{"compound": "Na2ZnBr2I2", "space_group": "No. 1", "method": "r²SCAN", "remark": "without LO-TO splitting", "highest optical phonon frequency at Γ [cm^-1]": 202}
{"compound": "intermetallic NbCoNiCu", "space_group": "No. 47", "method": "SevenNet-0 (machine-learned potential)", "remark": "doubtful: it relaxed to a cell whose proportions differ from the given one's by over 8%", "modulus of rigidity (Hill average) [GPa]": 43.13, "VRH-averaged elastic modulus E [GPa]": 120.7, "νH": 0.399, "vL (polycrystal) [km/s]": 5.350, "transverse acoustic velocity vT in polycrystalline form [km/s]": 2.191, "θD from the mean sound velocity [K]": 316.8}
{"compound": "N2O", "space_group": "Pnma", "method": "r2SCAN+D3(BJ)", "conduction-band effective mass [m0]": 1.89}
{"compound": "PbBi2S4", "space_group": "R-3m", "system": "-1% biaxial strain in the (0001) plane", "method": "r2SCAN+rVV10", "E(ε) − E(0) [meV per atom]": 1.666, "mean in-plane stress σ∥ (positive = tensile) [GPa]": -1.000}
{"compound": "intermetallic BaPtZn3", "space_group": "No. 221", "method": "MACE-MPA-0 (machine-learned potential)", "average volume per atom [Å3/atom]": 24.4}
{"compound": "Au2Nb2SeS5", "space_group": "Cm", "method": "LAK", "remark": "doubtful: it includes the strain energy of another functional's geometry", "formation energy per atom [eV atom⁻¹]": -0.71}
{"compound": "Sc2C3N6", "space_group": "R-3c", "system": "at 2.5 GPa", "method": "HSE", "computed energy gap [eV]": 4.70}
{"compound": "sodium magnesium bismuth iodide (NaMgBiI6)", "space_group": "No. 149", "method": "LDA", "remark": "doubtful", "mh* (harmonic average over directions) [m0]": 1.165}